Simulation summary

DFT (PBEsol) predicts that Au3CuNi2Sn2 (space group Amm2) has a DOS within ~0.2 eV of E_F of 0.476 states/eV per atom.
TASK gives the mercury zinc tin oxide HgZnSn2O6 (space group R3, No. 146) (+1.2% biaxial strain in the (0001) plane) a theoretical direct gap E_g,dir of 1.835 eV.
SevenNet-0 (machine-learned potential) gives the niobium manganese carbide NbMnC (space group Pnc2, No. 30) (+3.6% uniaxial strain along [001]) a volume per atom of 12 A^3/atom.
SevenNet-0 (machine-learned potential) gives LiCs2SbI6 (space group Fm-3m, No. 225) a softest optical mode frequency at q = 0 (negative if unstable) of -27.94 1/cm.